Q: What does PBEsol give for K2TaNbO6 [#123] ([100]–[001] shear strain: +3.6%) (remark: without LO-TO splitting)?
A: The maximum zone-center phonon frequency (no LO-TO splitting) is 818 cm⁻¹.

Q: What does PBEsol give for SrSnO3 [#148] (remark: without LO-TO splitting)?
A: The maximum zone-center phonon frequency (no LO-TO splitting) is 594 cm⁻¹.

Task: estimate the PBEsol result for Na2Sb2TeSe3 [#6] ((001) plane strained biaxially by -2%) (remark: without LO-TO splitting).
Answer: maximum zone-center phonon frequency (no LO-TO splitting) 196 cm⁻¹

Task: estimate the PBE+D3(BJ) result for AsSbSTe2 [#160] (remark: without LO-TO splitting).
Answer: maximum zone-center phonon frequency (no LO-TO splitting) 213 cm⁻¹

Task: estimate the revPBE result for rock-salt LaAs [Fm-3m] (remark: without LO-TO splitting).
Answer: maximum zone-center phonon frequency (no LO-TO splitting) 116 cm⁻¹

Task: estimate the PBEsol result for Ga3AlN4 [#215] (+1% axial strain along [111] at fixed cross-section) (remark: without LO-TO splitting).
Answer: maximum zone-center phonon frequency (no LO-TO splitting) 685 cm⁻¹

Task: estimate the PBEsol result for B2 MgPd (remark: without LO-TO splitting).
Answer: maximum zone-center phonon frequency (no LO-TO splitting) 250 cm⁻¹

Task: estimate the PBE result for Hg2AsBr [#156] (remark: without LO-TO splitting).
Answer: maximum zone-center phonon frequency (no LO-TO splitting) 182 cm⁻¹